hexagonal GaN, manganese on the gallium site neighboring calcium on the gallium site (Mn$_{Ga}$–Ca$_{Ga}$), net spin 4 μB at charge -1 and 5 μB at charge -2; HISS (remark: the pair isn't bound at some charges; such barriers missed their lab check, and real ones can be far lower); height of the crossing point above the initial-state minimum in the configuration coordinate diagram, electron capture at q = -1 0.13 eV; ΔE$_{b}$ for e⁻ capture (Marcus), initial charge state -1 0.16 eV; classical thermal barrier for hole capture from the 1D configuration-coordinate model, starting charge state -2 1.88 eV; Marcus barrier for hole capture in charge state -2 0.94 eV
HfZrO4 in Pc, W on Hf's site next to interstitial H, net spin 1 μB at charge 0 and 2 μB at charge -1, in a metastable form at charge -1; DD-r²SCAN (remark: the carrier changes its orbital on the way; one vibration describes it poorly; from an extrapolated curve; such barriers missed their lab check, and real ones can be far lower); height of the crossing point above the initial-state minimum in the configuration coordinate diagram, electron capture at q = 0 0.00 eV
Si(111), with one F on each top Si atom, etch step (*Si)2SiF2 + Br2(g) → (*Si)SiBrF2 + *SiBr (Br2 breaking the Si-Si back bond; once the site has reacted with 1 F2), 1.15 nm² cell; r²SCAN+rVV10 (remark: this method missed its lab check on barriers; a lower path may exist; an adsorbed atom starts beneath the surface; other bonds change too); reverse activation energy 1.62 eV
amorphous ternary oxide containing indium and zinc in a mole ratio of 5 to 1, O atom (bonded to 3 In and 1 Zn; 3.42 Å from the defect) at an O vacancy (charge +2; the missing O was bonded to 1 In and 2 Zn; nearest metals Zn at 2.0 Å, Zn at 2.1 Å, In at 2.3 Å, Zn at 3.2 Å and In at 3.6 Å); r2SCAN (remark: not checked against measurements; a learned potential made the glass; without the cell's charged background, about 0.2 eV higher per unit of positive charge; with the core hole its sign may differ); initial-state O 1s core-level binding energy shift relative to the O average in the defect-free film 0.17 eV; initial-state O 1s core-level shift (CLS) from the same atom's binding energy in the pristine structure 0.15 eV
O vacancy plus H close to the interface between monoclinic-phase HfO$_{2}$(001) and amorphous SiO$_{2}$, 0.2 Å into the monoclinic HfO2 from interface 1; HSE06 (remark: one site in one model; a metastable level; the passivant doesn't stay bonded at the defect; the defect moves or rebonds away from this site; includes a wider rearrangement of the stack; its depth differs with its charge; this method missed its lab check); height of the +2/+1 charge-state transition level above the valence band maximum of monoclinic HfO$_{2}$ 2.42 eV
anatase TiO$_{2}$(001) hydroxylated to 4.7 terminal OH groups/nm², Si atom (bonded to 4 Cl, and to O of the surface) of intact adsorbed SiCl4, coverage 0.78 per nm²; r²SCAN ΔSCF on r²SCAN+rVV10 geometries (remark: not checked against measurements; the real surface's full reconstruction is left out); Si 2p3/2 binding energy shift relative to Si bonded to 4 Cl in gas-phase SiCl$_{4}$ -1.41 eV; initial-state term of ΔE$_{B}$(Si 2p3/2) relative to Si attached to 4 Cl in SiCl$_{4}$ gas -0.06 eV; final-state contribution to the Si 2p3/2 core-level shift relative to Si bonded to 4 Cl in gas-phase SiCl$_{4}$ -1.35 eV
reaction Ni(iPr-amd)2* + H* → Ni(iPr-amd)* + HiPr-amd* on Al-terminated NiAl(100), HiPr-amd: N,N'-diisopropylacetamidine, iPr-amd: N,N'-diisopropylacetamidinate; rev-vdW-DF2 (remark: this method puts whole depositions too far uphill; an adsorbed state has a lower form, perhaps behind a barrier); reaction energy E$_{rxn}$, non-interacting separate adsorbates -5.38 eV
near-interface oxygen vacancy in a-Al$_{2}$O$_{3}$/a-SiO$_{2}$, 2.6 Å into the amorphous Al2O3 from interface 1; TASK (remark: one site in one model; a metastable level in HSE06; the glass itself may hold the carrier; the same calculation in HSE06 missed its lab check); E(0/-1) − E$_{V}$, with E$_{V}$ of amorphous Al$_{2}$O$_{3}$ 5.39 eV
amorphous indium gallium zinc oxide with an atomic ratio of In:Ga:Zn = 3:2:1, Ga atom (bonded to 4 O; 3.56 Å from the defect) at an O vacancy (charge +2; the missing O was bonded to 1 In and 2 Ga; nearest metals In at 2.3 Å, Ga at 2.3 Å, Ga at 2.4 Å, In at 2.9 Å and In at 3.4 Å); r2SCAN (remark: such values missed their lab check; a learned potential made the glass; includes a lasting rearrangement of the glass); ⁷¹Ga C_Q -17.6 MHz; η$_{Q}$ 0.77
the aqueous cleavage of the Si-F bond of Si(OH)3-F by OH⁻, 6 further explicit waters, etchant at 1 mol/L, associative path; ωB97M-V/SMD//B3LYP-D4 (remark: this method missed its lab check); gas-phase electronic contribution to ΔG‡ at 25 °C 37.8 kJ mol⁻¹; continuum solvation component of the Gibbs free energy barrier at 25 °C 17.8 kJ mol⁻¹; zero-point energy contribution to the Gibbs free energy of activation at 25 °C -4.3 kJ mol⁻¹; thermal enthalpy contribution to the Gibbs free energy of activation at 25 °C -4.9 kJ mol⁻¹; contribution of the entropy of activation to ΔG‡ at 25 °C (−TΔS‡) 12.2 kJ mol⁻¹
gas-phase formation of Sn(CH$_{3}$O)$_{3}$Cl and HCl from Sn(CH$_{3}$O)$_{2}$Cl$_{2}$ and CH$_{3}$OH by protonolysis; r²SCAN-D4//ωB97X-D3(BJ) (remark: the same calculation in ωB97M-V missed its lab check on activation energies; the saddle lies below the separated products); ΔH‡(298 K) relative to separated reactants on the singlet surface 26.0 kJ mol⁻¹
HfH(NH2)Cp adsorbed on Hf/N-terminated HfN(100); optB88-vdW//rev-vdW-DF2 (remark: the same calculation in rev-vdW-DF2 missed its lab check); ΔE$_{form}$ (ref. Hf(s), CH$_{4}$(g), NH$_{3}$(g), H$_{2}$(g)) 1.64 eV
surface step H$_{2}$O* + Cl* → HCl* + OH* on an Mo(110) slab carrying 8.9 preadsorbed Cl atoms per nm², 1.12 nm² cell; r²SCAN+rVV10//rev-vdW-DF2 (remark: the same calculation in rev-vdW-DF2 missed its lab check on clean surfaces' barriers; the layer rearranges into a higher form than its reference, and a lower one may exist); E$_{TS}$ − E$_{IS}$, with the reactants adsorbed separately as the initial state 0.60 eV; reverse activation barrier from the separately adsorbed products 0.65 eV
tetragonal P42/nmc HfO$_{2}$ with C occupying 3.12% of anion sites and compensating V_O on 3.12% of O sites, stress-free, Hf32C2O60 cell; r²SCAN+rVV10 (remark: the tetragonal cell is distorted, and is tetragonal only on average); density 10.505 g cm⁻³; effective polar phonon frequency 222 cm⁻¹
amorphous In-Zn oxide (In:Zn = 1:1), In atom (bonded to 5 O; 3.92 Å from the defect) at an O vacancy with one H 2.2 Å away (charge -1; as H on metal; the missing O was bonded to 2 In and 1 Zn; the metals nearest to the vacant site are In at 1.6 Å, In at 1.8 Å, Zn at 2.3 Å, In at 3.2 Å and In at 3.3 Å); HSE06 on r²SCAN geometries (remark: such values missed their lab check, which had only other elements; a learned potential made the glass; the structure isn't a minimum in HSE06; it may ionize in a larger cell; metals trap two of the electrons, and in HSE06 such forms are almost never as stable as charge +1); indium-115 quadrupolar coupling C_Q -214 MHz
Co in Fm-3m, in tension along [100], other stresses relaxed; RPBE (remark: past the first instability in PBEsol); tensile Cauchy stress σ at a strain of 45% 32.1 GPa; tensile Cauchy stress σ at a strain of 47.5% 31.7 GPa